First-principles data

Calculations on the lithium scandium ruthenium telluride LiScRuTe (No. 216) with r²SCAN yield a B_0 of 119 GPa.
Calculations on ZnSc₃GaAl₂O₁₀ (No. 8) with r²SCAN yield a B_0 of 187 GPa.
With r²SCAN, we obtain for intermetallic Ti₂Au (No. 139) a B_0 of 147 GPa.
Calculations on WGaB (Cmcm) with r²SCAN yield a B_0 of 246 GPa.
Calculations on the sodium calcium manganese oxide NaCa₃Mn₆O₁₆ (No. 8) with r²SCAN yield a B_0 of 134 GPa.
Calculations on MnCo2Al4 (R-3m) with r²SCAN yield a B_0 of 144 GPa.
With r2SCAN+rVV10, we obtain for Na₂Ta₃Ru₈In₂Sn₅ (No. 123) a B_0 of 117 GPa.
With r²SCAN, we obtain for Ti11Si5 (Amm2) a B_0 of 135 GPa.
With r²SCAN, we obtain for KMn₂Fe₈GaAs₄ (No. 83) a B_0 of 87 GPa.
With r²SCAN, we obtain for the yttrium tantalum nitride YTaN₂ (No. 62) a B_0 of 230 GPa.
Calculations on Na₆LiAl₃Ge₂O₁₂ (No. 1) with r²SCAN yield a B_0 of 70 GPa.
With r²SCAN, we obtain for Zn2Pt3O8 (P4332) a B_0 of 143 GPa.